Calculated properties

When an O atom (bonded to 2 In and 1 Ga at 1.86 to 2.26 Å) in amorphous InGaZnO₄ generated with a cooling rate of 270 K/ps (pristine, quenched model 5) is calculated with r²SCAN with semicore states (remark: such values missed their lab check; a learned potential made the glass), the quadrupole coupling C_Q of ¹⁷O is 5.24 MHz.